1. alpha-ThSi2-type Si2Sr: r²SCAN DOS within ~0.4 eV of EF 0.285 states/eV per atom
2. rhombohedral C4GeSi4Sn [R3m, no. 160], B_C defect (site 3 of 4), 8.33% B doping: r²SCAN DOS within ~0.4 eV of EF 0.066 states/eV per atom
3. TaRu [R-3m]: r²SCAN DOS within ~0.4 eV of EF 0.937 states/eV per atom
4. cubic CaMg3 [Fm-3m, no. 225], Zn_Mg defect (next to 8 Mg), on 1 of 24 sublattice sites: r²SCAN DOS within ~0.4 eV of EF 0.466 states/eV per atom